Computed values

Calculations on baddeleyite-type TaON with r2SCAN yield an electron density of states mass of 0.94 m_e, an effective density of conduction states at 300 K of 2.3e+19 per cm³, a distance to the next conduction band of 0.45 eV, a hole mass of 1.5 m_e, a hole density of states mass of 3.6 m_e and an effective density of valence states at 300 K of 1.7e+20 per cm³. With r²SCAN+rVV10, we obtain for Na2AgYBr6 (space group R3) an electron density of states mass of 2.0 m_e, an effective density of conduction states at 300 K of 7.2e+19 per cm³, a distance to the next conduction band of 0.53 eV, a hole mass of 4.2 m_e, a hole density of states mass of 9.8 m_e and an effective density of valence states at 300 K of 7.7e+20 per cm³. Calculations on V2NiBiO8 (space group P-3m1, no. 164) with r²SCAN+U yield an electron density of states mass of 4.1 m_e, an effective density of conduction states at 300 K of 2.1e+20 per cm³, a distance to the next conduction band of its spin of 2.57 eV, a distance to the conduction bottom of the other spin of 2.68 eV, a hole mass of 4.4 m_e and a hole density of states mass of 5.1 m_e. Calculations on PaNaK2O4 (space group P2/m, no. 10) with r2SCAN yield an electron density of states mass of 7.2 m_e, an effective density of conduction states at 300 K of 4.8e+20 per cm³, a distance to the next conduction band of 0.37 eV, a hole mass of 5.5 m_e, a hole density of states mass of 8.1 m_e and an effective density of valence states at 300 K of 5.8e+20 per cm³. Calculations on Ca10V6O25 (space group P-3) with r2SCAN yield an electron density of states mass of 6.5 m_e, an effective density of conduction states at 300 K of 4.2e+20 per cm³, a distance to the next conduction band of 0.02 eV, a hole density of states mass of 26 m_e, an effective density of valence states at 300 K of 3.4e+21 per cm³ and a distance to the next valence band of 0.00 eV. With r²SCAN+rVV10, we obtain for Ba2GaAsTe5 (space group Cmc21) an electron density of states mass of 0.27 m_e, an effective density of conduction states at 300 K of 3.6e+18 per cm³, a distance to the next conduction band of 0.19 eV, a hole mass of 0.54 m_e, a hole density of states mass of 1.7 m_e and an effective density of valence states at 300 K of 5.7e+19 per cm³. With r²SCAN+rVV10, we obtain for PaSrCl6 (space group R-3, no. 148) an electron density of states mass of 8.4 m_e, an effective density of conduction states at 300 K of 6.1e+20 per cm³, a distance to the next conduction band of its spin of 0.00 eV, a distance to the conduction bottom of the other spin of 0.40 eV, a hole density of states mass of 26 m_e and an effective density of valence states at 300 K of 3.4e+21 per cm³. With r²SCAN+rVV10, we obtain for RbGeI3 (space group Pnma) an electron density of states mass of 1.6 m_e, an effective density of conduction states at 300 K of 5.2e+19 per cm³, a distance to the next conduction band of 0.00 eV, a hole mass of 0.94 m_e, a hole density of states mass of 1.5 m_e and an effective density of valence states at 300 K of 4.4e+19 per cm³. With r²SCAN+U, we obtain for CoSiB2O6 (space group R-3, no. 148) an electron density of states mass of 23 m_e, an effective density of conduction states at 300 K of 2.7e+21 per cm³, a distance to the next conduction band of its spin of 1.03 eV, a distance to the conduction bottom of the other spin of 2.26 eV, a hole mass of 8.2 m_e and a hole density of states mass of 13 m_e. With r2SCAN, we obtain for ordered Sr2Ge0.5Si0.5 (space group R-3m, no. 166) an electron density of states mass of 1.4 m_e, an effective density of conduction states at 300 K of 4e+19 per cm³, a distance to the next conduction band of 1.31 eV, a hole mass of 1.7 m_e, a hole density of states mass of 5.5 m_e and an effective density of valence states at 300 K of 3.2e+20 per cm³. With r2SCAN, we obtain for Hg2VO7P (space group Cm, no. 8) an electron density of states mass of 1.5 m_e, an effective density of conduction states at 300 K of 4.7e+19 per cm³, a distance to the next conduction band of 0.04 eV, a hole mass of 1.4 m_e, a hole density of states mass of 1.9 m_e and an effective density of valence states at 300 K of 6.8e+19 per cm³. With r2SCAN, we obtain for Na2HPO4 (space group P21/c, no. 14) an electron density of states mass of 0.51 m_e, an effective density of conduction states at 300 K of 9e+18 per cm³, a distance to the next conduction band of 1.32 eV, a hole mass of 16 m_e, a hole density of states mass of 13 m_e and an effective density of valence states at 300 K of 1.2e+21 per cm³. With r2SCAN, we obtain for FeBaLi3N3 (space group R-3, no. 148) an electron density of states mass of 9.6 m_e, an effective density of conduction states at 300 K of 7.5e+20 per cm³, a distance to the next conduction band of its spin of 0.00 eV, a hole mass of 5.4 m_e, a hole density of states mass of 6.8 m_e and an effective density of valence states at 300 K of 4.4e+20 per cm³. Calculations on NaBrO2·3H2O (space group P-1, no. 2) with r²SCAN+rVV10 yield an electron density of states mass of 3.9 m_e, an effective density of conduction states at 300 K of 1.9e+20 per cm³, a distance to the next conduction band of 0.09 eV, a hole mass of 5.5 m_e, a hole density of states mass of 5.2 m_e and an effective density of valence states at 300 K of 3e+20 per cm³. With r2SCAN, we obtain for SnYF7 (space group P21, no. 4) an electron density of states mass of 0.82 m_e, an effective density of conduction states at 300 K of 1.9e+19 per cm³, a distance to the next conduction band of 0.82 eV, a hole mass of 19 m_e, a hole density of states mass of 18 m_e and an effective density of valence states at 300 K of 1.8e+21 per cm³. Calculations on CuLi4At5 (space group R3m, no. 160) with r²SCAN+rVV10 yield an electron density of states mass of 0.25 m_e, an effective density of conduction states at 300 K of 3.1e+18 per cm³, a distance to the next conduction band of 1.10 eV, a hole mass of 1.1 m_e, a hole density of states mass of 2.1 m_e and an effective density of valence states at 300 K of 7.9e+19 per cm³. With r2SCAN, we obtain for LaRaLiTeO6 (space group F-43m, no. 216) an electron density of states mass of 12 m_e, an effective density of conduction states at 300 K of 1.1e+21 per cm³, a distance to the next conduction band of 0.00 eV, a hole mass of 2.8 m_e, a hole density of states mass of 11 m_e and an effective density of valence states at 300 K of 9.2e+20 per cm³. With r2SCAN, we obtain for CuY2RbS4 (space group Cmcm, no. 63) an electron density of states mass of 0.91 m_e, an effective density of conduction states at 300 K of 2.2e+19 per cm³, a distance to the next conduction band of 0.00 eV, a hole mass of 1.1 m_e, a hole density of states mass of 1.4 m_e and an effective density of valence states at 300 K of 4.1e+19 per cm³. Calculations on Y5As2O10Cl (space group C2/m) with r2SCAN yield an electron density of states mass of 1.7 m_e, an effective density of conduction states at 300 K of 5.6e+19 per cm³, a distance to the next conduction band of 0.29 eV, a hole mass of 5.0 m_e, a hole density of states mass of 10 m_e and an effective density of valence states at 300 K of 8.4e+20 per cm³. Calculations on Mo2YbNaO8 (space group I-4, no. 82) with r2SCAN yield an electron density of states mass of 27 m_e, an effective density of conduction states at 300 K of 3.4e+21 per cm³, a distance to the next conduction band of its spin of 2.65 eV, a distance to the conduction bottom of the other spin of 2.66 eV, a hole mass of 3.4 m_e and a hole density of states mass of 3.7 m_e. Calculations on Ba5Si8O21 (space group C2/c) with r2SCAN yield an electron density of states mass of 0.47 m_e, an effective density of conduction states at 300 K of 8.2e+18 per cm³, a distance to the next conduction band of 0.49 eV, a hole density of states mass of 13 m_e, an effective density of valence states at 300 K of 1.2e+21 per cm³ and a distance to the next valence band of 0.00 eV. Calculations on V3O7P (space group R3m, no. 160) with r²SCAN+U yield an electron density of states mass of 8.9 m_e, an effective density of conduction states at 300 K of 6.7e+20 per cm³, a distance to the next conduction band of its spin of 0.00 eV, a distance to the conduction bottom of the other spin of 1.29 eV, a hole mass of 4.5 m_e and a hole density of states mass of 4.6 m_e. Calculations on SnAg2BaSeS3 (space group P1, no. 1) with r²SCAN+rVV10 yield an electron density of states mass of 0.31 m_e, an effective density of conduction states at 300 K of 4.3e+18 per cm³, a distance to the next conduction band of 1.47 eV, a hole mass of 0.45 m_e, a hole density of states mass of 0.47 m_e and an effective density of valence states at 300 K of 8e+18 per cm³. Calculations on NbAgO3 (space group Cmcm, no. 63) with r2SCAN yield an electron density of states mass of 0.84 m_e, an effective density of conduction states at 300 K of 1.9e+19 per cm³, a distance to the next conduction band of 0.01 eV, a hole mass of 1.8 m_e, a hole density of states mass of 1.7 m_e and an effective density of valence states at 300 K of 5.5e+19 per cm³. Calculations on Hf2ON2 (space group C2, no. 5) with r2SCAN yield an electron density of states mass of 3.7 m_e, an effective density of conduction states at 300 K of 1.8e+20 per cm³, a distance to the next conduction band of 0.07 eV, a hole mass of 2.7 m_e, a hole density of states mass of 4.5 m_e and an effective density of valence states at 300 K of 2.4e+20 per cm³. With r²SCAN+rVV10, we obtain for USc2Na3Te6 (space group C2/m, no. 12) an electron density of states mass of 1.5 m_e, an effective density of conduction states at 300 K of 4.4e+19 per cm³, a distance to the next conduction band of its spin of 0.11 eV, a hole mass of 19 m_e, a hole density of states mass of 10 m_e and an effective density of valence states at 300 K of 8.5e+20 per cm³. With r2SCAN, we obtain for Rb2HAsO4·2H2O (space group P21/c, no. 14) an electron density of states mass of 0.51 m_e, an effective density of conduction states at 300 K of 9.2e+18 per cm³, a distance to the next conduction band of 0.63 eV, a hole mass of 37 m_e, a hole density of states mass of 19 m_e and an effective density of valence states at 300 K of 2.1e+21 per cm³. Calculations on AgNa2SbCl6 (space group R3, no. 146) with r²SCAN+rVV10 yield an electron density of states mass of 2.1 m_e, an effective density of conduction states at 300 K of 7.4e+19 per cm³, a distance to the next conduction band of 0.71 eV, a hole mass of 1.1 m_e, a hole density of states mass of 2.4 m_e and an effective density of valence states at 300 K of 9.5e+19 per cm³. With r2SCAN, we obtain for AgScSnS3 (space group Cmcm) an electron density of states mass of 2.4 m_e, an effective density of conduction states at 300 K of 9.4e+19 per cm³, a distance to the next conduction band of 0.00 eV, a hole mass of 0.74 m_e, a hole density of states mass of 1.3 m_e and an effective density of valence states at 300 K of 3.6e+19 per cm³. Calculations on BaAl2Si2O8 (space group P-3) with r2SCAN yield an electron density of states mass of 0.50 m_e, an effective density of conduction states at 300 K of 8.8e+18 per cm³, a distance to the next conduction band of 1.69 eV, a hole mass of 8.1 m_e, a hole density of states mass of 16 m_e and an effective density of valence states at 300 K of 1.6e+21 per cm³. With r²SCAN+rVV10, we obtain for C8H11N9O5 (space group P21/m) an electron density of states mass of 2.8 m_e, an effective density of conduction states at 300 K of 1.2e+20 per cm³, a distance to the next conduction band of 0.26 eV, a hole mass of 8.1 m_e, a hole density of states mass of 5.5 m_e and an effective density of valence states at 300 K of 3.2e+20 per cm³. With r²SCAN+rVV10, we obtain for RhCuKBr6 (space group C2, no. 5) an electron density of states mass of 6.3 m_e, an effective density of conduction states at 300 K of 4e+20 per cm³, a distance to the next conduction band of its spin of 1.24 eV, a distance to the conduction bottom of the other spin of 1.25 eV, a hole mass of 7.1 m_e and a hole density of states mass of 4.8 m_e.